Computed values

* hydroxylated α-Al2O3(0001) (15.3 bridging OH/nm²), Al atom (in C4H13AlN; bonded to 2 H and N, and to 2 O of the surface) of the adsorbed product of the step O-H* + AlH3(NEtMe2) → O-AlH2(NEtMe2)* + H2, θ = 0.73 nm⁻²: r2SCAN ΔSCF on r2SCAN+rVV10 geometries (remark: not checked against measurements; the product may have lower forms) core-level Al 2p3/2 binding-energy shift (relative to Al bonded to 3 H and N in gaseous AlH3(NEtMe2)) -1.07 eV, initial-state part of the Al 2p3/2 shift (relative to Al bonded to 3 H and N in gaseous AlH3(NEtMe2)) -0.08 eV, final-state (screening) part of the Al 2p3/2 shift (relative to Al bonded to 3 H and N in gaseous AlH3(NEtMe2)) -0.99 eV
* AlN(10-10), with one F on each top Al and one H on each top N, surface Al atom (bonded to 3 N, and to Cl of the adsorbate; 1.5 Å below the adsorbate-free surface's top heavy atom) beside reacted BCl3 (split into BCl2F (with F from the slab, with no bond to the surface) and Cl (on Al)), θ = 1.08 nm⁻²: PBEsol ΔSCF on r2SCAN+rVV10 geometries (remark: its lab check passed, but had no case like this; other products may be lower) EB(Al 2p3/2) − EB(substrate Al 2p3/2) 0.29 eV